DFT results

Formula  Symmetry  System  Functional  Remark  Uniaxial stress (tension positive) [GPa]
Mn3NiN  P4/mmm  +1% uniaxial deformation along [110]  DFT-PBEsol  doubtful  3.235
Nb6CoCu  Pm-3  +1.6% uniaxial deformation along [001]  DFT (LDA)  doubtful  5.469
MgPd3  Cmmm  -3.6% uniaxial strain along [001]  DFT-PBE  -  -3.642
CsCl-type CuZr  -  +1.6% strain along [110], no Poisson relaxation  DFT-PBEsol  doubtful  2.849
YGa2  P6/mmm  +3% strain along [0001], no Poisson relaxation  DFT-PBEsol  doubtful: two programs disagree under PBEsol  3.329
Pb2SSe  P4/nmm  -2.4% uniaxial strain along [001], other dimensions held  DFT-PBEsol  -  -4.026
wurtzite ZnS  P63mc  +2.25% uniaxial strain along [0001]  rev-vdW-DF2  -  2.384
SrCa3Hg2Sn2  P-4m2  +1.5% uniaxial deformation along [001]  DFT-PBE  -  0.931
Mo3Fe3N  Fd-3m  -3% uniaxial deformation along [110]  DFT-PBE  not the ground state; doubtful  -9.390
NaCuSe  P4/nmm  +1.2% uniaxial deformation along [110]  DFT-PBEsol  doubtful  0.369
Cu2O  Pn-3m  +3% uniaxial deformation along [110]  DFT-PBEsol  doubtful  0.293
SnGeSi2O8  P1  +1.5% strain along [001], no Poisson relaxation  rigid-ion Morse (force field)  doubtful  0.625
SrSnO3  Imma  +2.4% strain along [100], no Poisson relaxation  DFT-PBE  -  5.452
BaSrBi6  P4/mmm  -1% uniaxial deformation along [100]  DFT-PBEsol  -  -0.227
BaCuF4  Cmc21  -1% uniaxial deformation along [100]  DFT-PBEsol  doubtful  -0.505
Ge2Si  Pmn21  -3% uniaxial deformation along [001]  DFT (LDA)  -  -2.798
Al6SiGe  P-6m2  +3% uniaxial deformation along [1-100]  DFT-PBE  -  1.054
α-CuInSe2  -  +2% uniaxial deformation along [001]  DFT-PBE  doubtful  0.684
Cr3O  P-31c  +2.4% uniaxial deformation along [0001]  DFT-PBEsol  doubtful  3.359
Pb4SSe3  P4/mmm  -4.5% strain along [001], no Poisson relaxation  DFT-PBEsol  -  -8.091
CuIn3As2Se2  P-4m2  -1.5% uniaxial deformation along [110]  DFT-PBEsol  doubtful  -0.519
Cu  Fm-3m  +2.4% strain along [111], no Poisson relaxation  DFT-PBEsol  doubtful  6.282
CoNi6Cu  P4/mmm  +0.8% uniaxial deformation along [001]  DFT-PBEsol  doubtful  1.493
LiZnP  F-43m  +1% uniaxial strain along [001], other dimensions held  DFT-PBEsol  doubtful  1.222
TiRuIrAl  P4mm  +3% strain along [001], no Poisson relaxation  DFT-PBE  -  11.06
Ag5Zn8  I-43m  +1.5% uniaxial deformation along [111]  DFT-PBEsol  -  1.084
Sr2TiFeO6  Fm-3m  +3% strain along [110], no Poisson relaxation  DFT-r2SCAN  -  3.984
SnGe5Si10  P1  -3.6% strain along [010], no Poisson relaxation  DFT-PBEsol  -  -6.267
CuGaSe2  P4/mmm  +1.5% uniaxial deformation along [001]  DFT-PBEsol  doubtful  2.244
Mg3PAs  Cmme  +2.4% uniaxial deformation along [001]  optB88-vdW  -  2.034
GeSi5N8  Pm  -2.25% strain along [001], no Poisson relaxation  DFT-PBE  -  -8.804
RuIrNiCu  Pmm2  -1% uniaxial strain along [100]  DFT-PBE  doubtful  -3.668